First-principles data

1. ordered InAs$_{0.5}$Sb$_{0.5}$ (space group P-4m2, No. 115): DFT-PBE (remark: without LO-TO splitting) highest phonon wavenumber at q = 0 (without LO–TO splitting) 186 cm^-1
2. HfTi2NbN4 (space group P2/m): PET-OMat-S (machine-learned potential) (remark: without LO-TO splitting) highest phonon wavenumber at q = 0 (without LO–TO splitting) 548 cm^-1
3. HgBa$_2$TeO$_6$ (space group Fm-3m, No. 225): DFT-PBEsol (remark: without LO-TO splitting) highest phonon wavenumber at q = 0 (without LO–TO splitting) 686 cm^-1
4. Al$_9$CdMnMo (space group P-6m2, No. 187): PET-OMat-S (machine-learned potential) (remark: without LO-TO splitting) highest phonon wavenumber at q = 0 (without LO–TO splitting) 380 cm^-1